Computed values

With GGA-PBEsol, we obtain for wz-AlN with B on 25% of all cation sites, added plane by plane to adjacent (0001) layers (unstrained single-domain Al₃₆B₁₂N₄₈ supercell) (remark: the same calculation in r2SCAN+rVV10 missed its lab check) a piezoelectric strain constant d33 of 5.1 pm/V, a piezoelectric strain constant d31 of -2.4 pm/V, a piezoelectric strain constant d15 of -4.0 pm/V and a d33,f (clamped film, along c) of 3.72 pm/V.
Calculations on Sn-doped polar orthorhombic ZrO₂ (Pca2₁) with Sn on 3.12% of cation sites (unstressed, one Zr₃₁SnO₆₄ special quasi-random structure, single-domain, long axis labelled 1, positive 3 along the polarization relative to the fluorite parent phase) with r²SCAN+rVV10 (remark: not checked against measurements) yield a piezoelectric strain constant d33 of -3.0 pm/V, a piezoelectric strain constant d31 of -3.6 pm/V, a piezoelectric strain constant d32 of -3.0 pm/V, a piezoelectric strain constant d15 of -3.6 pm/V, a piezoelectric strain constant d24 of 7.7 pm/V and a d33,f (clamped film, along c) of -4.95 pm/V.
Calculations on O-deficient orthorhombic Pca2_1 HfO₂ with uncompensated vacancies on 4.69% of the O sites (mechanically free, Hf₃₂O₆₁ cell, monodomain, long axis as 1, polarization as 3, sign of P taken from the fluorite reference) with r²SCAN (remark: not checked against measurements) yield a piezoelectric strain constant d33 of -3.1 pm/V, a piezoelectric strain constant d31 of -2.5 pm/V, a piezoelectric strain constant d32 of -1.6 pm/V, a piezoelectric strain constant d15 of -2.2 pm/V, a piezoelectric strain constant d24 of 6.9 pm/V and a d33,f (clamped film, along c) of -4.42 pm/V.
With r²SCAN+rVV10, we obtain for Ga and La co-doped wurtzite AlN (4.17% and 4.17% of cation sites, respectively) (zero external stress, random alloy modelled by one Al₄₄Ga₂La₂N₄₈ SQS, no domain walls) (remark: this method missed its lab check) a piezoelectric strain constant d33 of 5.5 pm/V, a piezoelectric strain constant d31 of -2.3 pm/V, a piezoelectric strain constant d15 of -4.0 pm/V and a d33,f (clamped film, along c) of 4.10 pm/V.
Calculations on Li and In co-doped wurtzite ZnO (16.7% and 16.7% of cation sites, respectively) (zero external stress, random alloy modelled by one Zn₃₂Li₈In₈O₄₈ SQS, no domain walls) with HSE (remark: the same calculation in r2SCAN+rVV10 missed its lab check) yield a piezoelectric strain constant d33 of 27.0 pm/V, a piezoelectric strain constant d31 of -11.5 pm/V, a piezoelectric strain constant d15 of -11.3 pm/V and a d33,f (clamped film, along c) of 12.60 pm/V.
Calculations on Be and Hf co-doped wurtzite AlN (8.33% and 8.33% of cation sites, respectively) (zero external stress, random alloy modelled by one Al₄₀Be₄Hf₄N₄₈ SQS, no domain walls) with r²SCAN (remark: the same calculation in r2SCAN+rVV10 missed its lab check) yield a piezoelectric strain constant d33 of 7.6 pm/V, a piezoelectric strain constant d31 of -3.1 pm/V, a piezoelectric strain constant d15 of -2.2 pm/V and a d33,f (clamped film, along c) of 5.29 pm/V.
Calculations on Hf₀.₅Zr₀.₅O₂ (polar orthorhombic Pca2₁) doped with Be on 3.12% of the cation sublattice and charge-balanced by vacancies on 1.56% of O sites (unstressed, one Zr₁₆Hf₁₅BeO₆₃ special quasi-random structure, single-domain, long axis labelled 1, positive 3 along the polarization relative to the fluorite parent phase) with r²SCAN+rVV10 (remark: not checked against measurements) yield a piezoelectric strain constant d33 of -2.2 pm/V, a piezoelectric strain constant d31 of -2.1 pm/V, a piezoelectric strain constant d32 of -2.5 pm/V, a piezoelectric strain constant d15 of -2.4 pm/V, a piezoelectric strain constant d24 of 7.9 pm/V and a d33,f (clamped film, along c) of -3.67 pm/V.
With DFT-LDA, we obtain for Ca and Ti co-doped wurtzite Al₀.₆₇Sc₀.₃₃N (4.17% and 4.17% of cation sites, respectively) (zero external stress, random alloy modelled by one Al₂₈Sc₁₆Ti₂Ca₂N₄₈ SQS, no domain walls) (remark: the same calculation in r2SCAN+rVV10 missed its lab check) a piezoelectric strain constant d33 of 44.4 pm/V, a piezoelectric strain constant d31 of -15.7 pm/V, a piezoelectric strain constant d15 of -2.6 pm/V and a d33,f (clamped film, along c) of 17.82 pm/V.
With r²SCAN, we obtain for wurtzite GaN with B on 4.17% of the cation sites (stress-free, one quasi-random Ga46B2N48 cell, single domain) (remark: the same calculation in r2SCAN+rVV10 missed its lab check) a piezoelectric strain constant d33 of 2.2 pm/V, a piezoelectric strain constant d31 of -1.2 pm/V, a piezoelectric strain constant d15 of -2.5 pm/V and a d33,f (clamped film, along c) of 1.65 pm/V.
With r²SCAN, we obtain for HfO₂ (polar orthorhombic, No. 29) doped with Si and Ti on 3.12% and 3.12% of the cation sites respectively (unstressed, one Hf₃₀SiTiO₆₄ special quasi-random structure, single-domain, long axis labelled 1, positive 3 along the polarization relative to the fluorite parent phase) (remark: not checked against measurements) a piezoelectric strain constant d33 of -2.4 pm/V, a piezoelectric strain constant d31 of -9.6 pm/V, a piezoelectric strain constant d32 of -1.3 pm/V, a piezoelectric strain constant d15 of -10.5 pm/V, a piezoelectric strain constant d24 of 7.4 pm/V and a d33,f (clamped film, along c) of -4.61 pm/V.
With HSE, we obtain for Mg and W co-doped wurtzite AlN (6.25% and 2.08% of cation sites, respectively) (zero external stress, random alloy modelled by one Al₄₄Mg₃WN₄₈ SQS, no domain walls) (remark: the same calculation in r2SCAN+rVV10 missed its lab check) a piezoelectric strain constant d33 of 6.7 pm/V, a piezoelectric strain constant d31 of -2.6 pm/V, a piezoelectric strain constant d15 of -2.6 pm/V and a d33,f (clamped film, along c) of 4.99 pm/V.
With GGA-PBEsol, we obtain for Lu-doped wurtzite Ga₀.₇₅Sc₀.₂₅N with Lu on 8.33% of cation sites (zero external stress, random alloy modelled by one Ga₃₂Sc₁₂Lu₄N₄₈ SQS, no domain walls) (remark: the same calculation in r2SCAN+rVV10 missed its lab check) a piezoelectric strain constant d33 of 15.2 pm/V, a piezoelectric strain constant d31 of -5.8 pm/V, a piezoelectric strain constant d15 of -3.6 pm/V and a d33,f (clamped film, along c) of 8.81 pm/V.
Calculations on Mg and Si co-doped wurtzite AlN (16.7% and 16.7% of cation sites, respectively) (zero external stress, random alloy modelled by one Al₃₂Mg₈Si₈N₄₈ SQS, no domain walls) with HSE (remark: the same calculation in r2SCAN+rVV10 missed its lab check) yield a piezoelectric strain constant d33 of 5.6 pm/V, a piezoelectric strain constant d31 of -2.3 pm/V, a piezoelectric strain constant d15 of -2.8 pm/V and a d33,f (clamped film, along c) of 4.19 pm/V.
With r²SCAN+rVV10, we obtain for Na and Sc co-doped wurtzite ZnO (4.17% and 4.17% of cation sites, respectively) (zero external stress, random alloy modelled by one Zn₄₄Na₂Sc₂O₄₈ SQS, no domain walls) (remark: this method missed its lab check) a piezoelectric strain constant d33 of 16.4 pm/V, a piezoelectric strain constant d31 of -7.6 pm/V, a piezoelectric strain constant d15 of -13.9 pm/V and a d33,f (clamped film, along c) of 7.41 pm/V.
Calculations on wurtzite Al₀.₇₅Sc₀.₂₅N co-doped with Si on 4.17% of cation sites and C on 4.17% of anion sites (zero external stress, random alloy modelled by one Al₃₄Sc₁₂Si₂C₂N₄₆ SQS, no domain walls) with HSE (remark: the same calculation in r2SCAN+rVV10 missed its lab check) yield a piezoelectric strain constant d33 of 16.6 pm/V, a piezoelectric strain constant d31 of -5.9 pm/V, a piezoelectric strain constant d15 of -2.2 pm/V and a d33,f (clamped film, along c) of 10.15 pm/V.
With HSE, we obtain for Zn and Si co-doped wurtzite Al₀.₆₇Sc₀.₃₃N (4.17% and 4.17% of cation sites, respectively) (zero external stress, random alloy modelled by one Al₂₈Sc₁₆Si₂Zn₂N₄₈ SQS, no domain walls) (remark: the same calculation in r2SCAN+rVV10 missed its lab check) a piezoelectric strain constant d33 of 21.9 pm/V, a piezoelectric strain constant d31 of -7.9 pm/V, a piezoelectric strain constant d15 of -2.5 pm/V and a d33,f (clamped film, along c) of 11.83 pm/V.
Calculations on wurtzite ZnO with Ca on 4.17% of the cation sites (stress-free, one quasi-random Zn46Ca2O48 cell, single domain) with DFT-LDA (remark: the same calculation in r2SCAN+rVV10 missed its lab check) yield a piezoelectric strain constant d33 of 13.6 pm/V, a piezoelectric strain constant d31 of -6.7 pm/V, a piezoelectric strain constant d15 of -14.2 pm/V and a d33,f (clamped film, along c) of 6.16 pm/V.
With HSE, we obtain for Ti-doped polar orthorhombic HfO₂ (Pca2₁) with Ti on 3.12% of cation sites (unstressed, one Hf₃₁TiO₆₄ special quasi-random structure, single-domain, long axis labelled 1, positive 3 along the polarization relative to the fluorite parent phase) (remark: not checked against measurements) a piezoelectric strain constant d33 of -2.0 pm/V, a piezoelectric strain constant d31 of -6.2 pm/V, a piezoelectric strain constant d32 of -1.7 pm/V, a piezoelectric strain constant d15 of -5.5 pm/V, a piezoelectric strain constant d24 of 4.9 pm/V and a d33,f (clamped film, along c) of -3.84 pm/V.
Calculations on wz-Al₀.₇₅Sc₀.₂₅N with Ge and compensating vacancies on 6.25% and 2.08% of the cation lattice sites, respectively (zero external stress, random alloy modelled by one Al₃₂Sc₁₂Ge₃N₄₈ SQS, no domain walls) with HSE (remark: the same calculation in r2SCAN+rVV10 missed its lab check) yield a piezoelectric strain constant d33 of 13.4 pm/V, a piezoelectric strain constant d31 of -4.6 pm/V, a piezoelectric strain constant d15 of -2.8 pm/V and a d33,f (clamped film, along c) of 8.97 pm/V.
With r²SCAN, we obtain for wurtzite AlN with a La cation site fraction of 16.7% and every dopant column along c fully occupied (unstrained single-domain Al₄₀La₈N₄₈ supercell) (remark: the same calculation in r2SCAN+rVV10 missed its lab check) a piezoelectric strain constant d33 of 3.3 pm/V, a piezoelectric strain constant d31 of -1.9 pm/V, a piezoelectric strain constant d15 of -6.2 pm/V and a d33,f (clamped film, along c) of 2.38 pm/V.
With GGA-PBEsol, we obtain for HfO₂ (polar orthorhombic Pca2₁) doped with Ba on 9.38% of the cation sublattice and charge-balanced by vacancies on 4.69% of O sites (unstressed, one Hf₂₉Ba₃O₆₁ special quasi-random structure, single-domain, long axis labelled 1, positive 3 along the polarization relative to the fluorite parent phase) (remark: not checked against measurements; a more distorted form of the stress-free polar phase is lower) a piezoelectric strain constant d33 of -3.6 pm/V, a piezoelectric strain constant d31 of -3.1 pm/V, a piezoelectric strain constant d32 of -3.7 pm/V, a piezoelectric strain constant d15 of -3.4 pm/V, a piezoelectric strain constant d24 of 4.4 pm/V and a d33,f (clamped film, along c) of -5.80 pm/V.
Calculations on wurtzite Al0.75Sc0.25N with Lu on 4.17% of the cation sites (stress-free, one quasi-random Al34Sc12Lu2N48 cell, single domain) with HSE (remark: the same calculation in r2SCAN+rVV10 missed its lab check) yield a piezoelectric strain constant d33 of 16.3 pm/V, a piezoelectric strain constant d31 of -6.1 pm/V, a piezoelectric strain constant d15 of -2.6 pm/V and a d33,f (clamped film, along c) of 9.66 pm/V.
Calculations on polar orthorhombic (Pca21) HfO₂ with 50% Zr on the cation sites, the dopants filling adjacent cation planes in turn, normal to the b axis (mechanically free, Hf₁₆Zr₁₆O₆₄ cell, monodomain, long axis as 1, polarization as 3, sign of P taken from the fluorite reference) with DFT-LDA (remark: not checked against measurements) yield a piezoelectric strain constant d33 of -3.0 pm/V, a piezoelectric strain constant d31 of -1.1 pm/V, a piezoelectric strain constant d32 of -2.3 pm/V, a piezoelectric strain constant d15 of -1.7 pm/V, a piezoelectric strain constant d24 of 8.1 pm/V and a d33,f (clamped film, along c) of -4.18 pm/V.
Calculations on Hf₀.₅Zr₀.₅O₂ (polar orthorhombic, No. 29) doped with Lu and Ta on 3.12% and 3.12% of the cation sites respectively (unstressed, one Hf₁₅Zr₁₅LuTaO₆₄ special quasi-random structure, single-domain, long axis labelled 1, positive 3 along the polarization relative to the fluorite parent phase) with r²SCAN (remark: not checked against measurements) yield a piezoelectric strain constant d33 of -1.7 pm/V, a piezoelectric strain constant d31 of -4.2 pm/V, a piezoelectric strain constant d32 of -2.1 pm/V, a piezoelectric strain constant d15 of -3.7 pm/V, a piezoelectric strain constant d24 of 7.5 pm/V and a d33,f (clamped film, along c) of -3.56 pm/V.
Calculations on B-doped wurtzite Ga₀.₇₅Sc₀.₂₅N with B on 12.5% of cation sites (zero external stress, random alloy modelled by one Ga₃₀Sc₁₂B₆N₄₈ SQS, no domain walls) with GGA-PBEsol (remark: the same calculation in r2SCAN+rVV10 missed its lab check) yield a piezoelectric strain constant d33 of 14.2 pm/V, a piezoelectric strain constant d31 of -5.3 pm/V, a piezoelectric strain constant d15 of -2.3 pm/V and a d33,f (clamped film, along c) of 8.95 pm/V.
With DFT-LDA, we obtain for Ca-doped wurtzite Zn₀.₆₇Mg₀.₃₃O with Ca on 4.17% of cation sites (zero external stress, random alloy modelled by one Zn₃₀Mg₁₆Ca₂O₄₈ SQS, no domain walls) (remark: the same calculation in r2SCAN+rVV10 missed its lab check) a piezoelectric strain constant d33 of 18.5 pm/V, a piezoelectric strain constant d31 of -8.3 pm/V, a piezoelectric strain constant d15 of -11.7 pm/V and a d33,f (clamped film, along c) of 8.37 pm/V.
With DFT-LDA, we obtain for polar orthorhombic ZrO₂ (space group Pca2_1) with 3.12% of the cations replaced by Gd and 1.56% of the anions replaced by F (unstressed, one Zr₃₁GdO₆₃F special quasi-random structure, single-domain, long axis labelled 1, positive 3 along the polarization relative to the fluorite parent phase) (remark: not checked against measurements) a piezoelectric strain constant d33 of -3.5 pm/V, a piezoelectric strain constant d31 of -0.6 pm/V, a piezoelectric strain constant d32 of -2.9 pm/V, a piezoelectric strain constant d15 of -2.0 pm/V, a piezoelectric strain constant d24 of 9.1 pm/V and a d33,f (clamped film, along c) of -4.75 pm/V.
Calculations on polar orthorhombic ZrO₂ (space group Pca2_1) with 12.5% of the cations replaced by Ta and 6.25% of the anions replaced by N (unstressed, one Zr₂₈Ta₄O₆₀N₄ special quasi-random structure, single-domain, long axis labelled 1, positive 3 along the polarization relative to the fluorite parent phase) with HSE (remark: not checked against measurements) yield a piezoelectric strain constant d33 of -1.0 pm/V, a piezoelectric strain constant d31 of -5.8 pm/V, a piezoelectric strain constant d32 of -2.5 pm/V, a piezoelectric strain constant d15 of -5.2 pm/V, a piezoelectric strain constant d24 of 8.0 pm/V and a d33,f (clamped film, along c) of -3.17 pm/V.
Calculations on polar orthorhombic (Pca21) HfO2 with V on 12.5% of the cation sites and compensating vacancies on 3.12% of the cation sites (stress-free, one quasi-random Hf27V4O64 cell, single domain, axis 1 the long one and 3 along the polarization as counted from fluorite) with DFT-LDA (remark: not checked against measurements) yield a piezoelectric strain constant d33 of -2.9 pm/V, a piezoelectric strain constant d31 of -5.9 pm/V, a piezoelectric strain constant d32 of -1.7 pm/V, a piezoelectric strain constant d15 of -7.1 pm/V, a piezoelectric strain constant d24 of 10.5 pm/V and a d33,f (clamped film, along c) of -4.97 pm/V.
With r²SCAN+rVV10, we obtain for Ca and Sn co-doped wurtzite GaN (12.5% and 12.5% of cation sites, respectively) (zero external stress, random alloy modelled by one Ga₃₆Ca₆Sn₆N₄₈ SQS, no domain walls) (remark: this method missed its lab check) a piezoelectric strain constant d33 of 5.8 pm/V, a piezoelectric strain constant d31 of -2.6 pm/V, a piezoelectric strain constant d15 of -4.4 pm/V and a d33,f (clamped film, along c) of 3.88 pm/V.
Calculations on Hf₀.₂₅Zr₀.₇₅O₂ (polar orthorhombic Pca2₁) doped with Y on 12.5% of the cation sublattice and charge-balanced by vacancies on 3.12% of O sites (unstressed, one Zr₂₁Hf₇Y₄O₆₂ special quasi-random structure, single-domain, long axis labelled 1, positive 3 along the polarization relative to the fluorite parent phase) with HSE (remark: not checked against measurements; a more distorted form of the stress-free polar phase is lower) yield a piezoelectric strain constant d33 of -1.1 pm/V, a piezoelectric strain constant d31 of 0.3 pm/V, a piezoelectric strain constant d32 of -2.1 pm/V, a piezoelectric strain constant d15 of 1.9 pm/V, a piezoelectric strain constant d24 of 10.6 pm/V and a d33,f (clamped film, along c) of -1.78 pm/V.
With r²SCAN, we obtain for orthorhombic Pca2_1 Hf₀.₅Zr₀.₅O₂ doped with Ge on 6.25% of the cation sites, with uncompensated vacancies on 3.12% of the O sites (unstressed, one Hf₁₅Zr₁₅Ge₂O₆₂ special quasi-random structure, single-domain, long axis labelled 1, positive 3 along the polarization relative to the fluorite parent phase) (remark: not checked against measurements; functionals disagree widely) a piezoelectric strain constant d33 of -2.5 pm/V and a d33,f (clamped film, along c) of -4.48 pm/V.